First-principles data

| Formula | Case | Functional | Remark | Result |
|---|---|---|---|---|
| amorphous In-Zn oxide (In:Zn = 2:1) | Zn atom (bonded to 5 O at 2.03 to 2.25 Å) (the higher in coupling of 2 such), defect-free, quenched sample 5 | HSE06 on r2SCAN geometries | such values missed their lab check; a learned potential made the glass | quadrupole coupling C_Q of ⁶⁷Zn 20.4 MHz |
| amorphous Ga-Zn-O with Ga:Zn = 1:5 | Zn atom (bonded to 4 O; 3.86 Å from the defect) at an O vacancy holding one H (charge +1; as H on metal; the missing O was bonded to 4 Zn; nearest metals Zn at 1.6 Å, Zn at 2.0 Å, Zn at 2.1 Å, Zn at 2.9 Å and Zn at 3.5 Å) | r2SCAN | such values missed their lab check; a learned potential made the glass | quadrupole coupling C_Q of ⁶⁷Zn 20.1 MHz; field-gradient asymmetry η 0.14 |
| amorphous In-Ga-Zn oxide (In:Ga:Zn = 1:1:4) | Zn atom (bonded to 4 O; 3.05 Å from the defect) at an O vacancy (charge +2; the missing O was bonded to 1 Ga and 2 Zn; nearest metals Zn at 2.1 Å, Zn at 2.3 Å, Ga at 2.9 Å, Zn at 3.1 Å and Zn at 3.2 Å) | LAK on r2SCAN geometries | such values missed their lab check; a learned potential made the glass | quadrupole coupling C_Q of ⁶⁷Zn 32.9 MHz |
| a-In–Ga–Zn–O with cation ratio In:Ga:Zn = 3:2:1 | Zn atom (bonded to 5 O; 3.69 Å from the defect) at interstitial H (charge -1; as a hydroxyl; nearest metals In at 2.4 Å, Zn at 2.4 Å, In at 2.5 Å, Ga at 2.6 Å and In at 3.1 Å) | r2SCAN | such values missed their lab check; a learned potential made the glass; metals trap two of the electrons, and in HSE06 such forms are almost never as stable as charge +1 | quadrupole coupling C_Q of ⁶⁷Zn 24.2 MHz; field-gradient asymmetry η 0.73 |
| amorphous In-Zn oxide (In:Zn = 1:2) | Zn atom (bonded to 4 O; 3.98 Å from the defect) at an O vacancy holding two H (charge +2; as one H on metal and a hydroxyl; the missing O was bonded to 2 In and 1 Zn; nearest metals Zn at 1.9 Å, In at 2.0 Å, In at 2.0 Å, In at 3.2 Å and Zn at 3.9 Å) | HSE06 on r2SCAN geometries | such values missed their lab check; a learned potential made the glass | quadrupole coupling C_Q of ⁶⁷Zn -18.3 MHz |
| amorphous In-Ga-Zn oxide (In:Ga:Zn = 1:3:6) | Zn atom (bonded to 4 O; 3.87 Å from the defect) at interstitial H (charge -1; as a hydroxyl; nearest metals Ga at 2.5 Å, Zn at 2.5 Å, In at 3.0 Å, In at 3.0 Å and Ga at 3.0 Å) | r2SCAN | such values missed their lab check; a learned potential made the glass; it may ionize in a larger cell; metals trap two of the electrons, and in HSE06 such forms are almost never as stable as charge +1 | quadrupole coupling C_Q of ⁶⁷Zn 18.5 MHz; field-gradient asymmetry η 0.09 |
| a-In–Ga–Zn–O with cation ratio In:Ga:Zn = 2:1:2 | Zn atom (bonded to 4 O at 1.91 to 2.02 Å), defect-free, quenched sample 7 | HSE06 on r2SCAN geometries | such values missed their lab check; a learned potential made the glass | quadrupole coupling C_Q of ⁶⁷Zn -23.5 MHz |
| amorphous In-Zn-O with In:Zn = 1:3 | Zn atom (bonded to 5 O; to 4 O without the defect; 3.35 Å from the defect) at interstitial H (charge +1; as a hydroxyl; nearest metals Zn at 2.4 Å, Zn at 2.5 Å, Zn at 2.7 Å, In at 2.8 Å and Zn at 3.0 Å) | HSE06 on r2SCAN geometries | such values missed their lab check; a learned potential made the glass | quadrupole coupling C_Q of ⁶⁷Zn -23.8 MHz |
| amorphous Ga-Zn-O with Ga:Zn = 1:2 | Zn atom (bonded to 5 O at 1.91 to 2.48 Å), defect-free, quenched sample 4 | HSE06 on r2SCAN geometries | such values missed their lab check; a learned potential made the glass | quadrupole coupling C_Q of ⁶⁷Zn 34.6 MHz |
| amorphous In-Zn-O with In:Zn = 1:5 | Zn atom (bonded to 4 O; 3.50 Å from the defect) at an O vacancy (charge +2; the missing O was bonded to 2 In and 2 Zn; nearest metals In at 2.2 Å, Zn at 2.2 Å, In at 2.4 Å, Zn at 2.5 Å and Zn at 3.2 Å) | LAK on r2SCAN geometries | such values missed their lab check; a learned potential made the glass; the structure isn't a minimum in HSE06 | quadrupole coupling C_Q of ⁶⁷Zn 33.9 MHz |
| a-In–Ga–Zn–O with cation ratio In:Ga:Zn = 3:1:1 | Zn atom (bonded to 4 O at 1.88 to 2.02 Å), defect-free, quenched sample 6 | HSE06 on r2SCAN geometries | such values missed their lab check; a learned potential made the glass | quadrupole coupling C_Q of ⁶⁷Zn 23.1 MHz |
| amorphous Ga-Zn-O with Ga:Zn = 1:1 | Zn atom (bonded to 3 O; to 4 O without the defect; 2.44 Å from the defect) at an O vacancy (charge +2; the missing O was bonded to 4 Zn; nearest metals Zn at 1.8 Å, Zn at 2.1 Å, Zn at 2.4 Å, Zn at 2.5 Å and Ga at 3.0 Å) | LAK on r2SCAN geometries | such values missed their lab check; a learned potential made the glass | quadrupole coupling C_Q of ⁶⁷Zn 45.5 MHz |